DFT results

TASK gives the (110) face of AgAsO₃ (C2/m) (8.2 Å thin film) an ionization energy of 5.63 eV.
HSE predicts that a neutral O interstitial in hexagonal LaH3O3 (P63/m) (28-atom cell) has a computed widest gap near the Fermi level of 5.603 eV and a computed gap between filled and empty levels of 5.603 eV.
PET-OMAD-S (machine-learned potential) predicts that the neutral Ptᵢ defect in Sc₆PtBi₂ (P31m) (vs. pure elements, 27 atoms/cell) (remark: doubtful) has a formation energy of -0.34 eV.
r²SCAN gives the (001) face of RaAg₂SiSe₄ (I222) (4.2 Å thin film) an ionization energy of 5.50 eV.
PET-OMat-S (machine-learned potential) predicts that BaMg₂AgSi (I4mm) has a bulk modulus of 40 GPa.
GGA-PBEsol predicts that Cr₄Fe₈Al₃Ga (P-43m) (remark: doubtful) has a formation energy of -0.06 eV/atom.
HSE gives Sc₅O₂ (P-1) a density of states within about 0.4 eV of the Fermi level of 0.685 states/eV per atom.
r²SCAN gives K₂SrPbGe₂O₇ (P3) a computed band gap of 3.75 eV.